Simulation summary

We ran r2SCAN on Ra2PtAmO6 [Fm-3m] and found that its formation energy is -2.3 eV/atom.
We ran r2SCAN+rVV10 on C13H15BrNO5Re [P-1] and found that its formation energy is -0.4 eV/atom.
When theta-TaN [P-6m2] is calculated with r2SCAN, the formation energy is -1.3 eV/atom. As measured, TaN (phase not stated) has a formation enthalpy of -58.2 kcal/mol (298 K).
We ran r2SCAN+U on SrNiCmO4 [I4mm] and found that its formation energy is -2.6 eV/atom.
When RbCrV2O7 [P2/c] is calculated with r2SCAN+U, the formation energy is -2.4 eV/atom.
We ran r2SCAN on Ba5Au2Ge2 [Cmce] and found that its formation energy is -0.7 eV/atom.
We ran r2SCAN on Y2NiIn [P4/mmm] and found that its formation energy is -0.5 eV/atom.
When Pb3SI3Br [P2_1/m] is calculated with r2SCAN+rVV10, the formation energy is -0.8 eV/atom.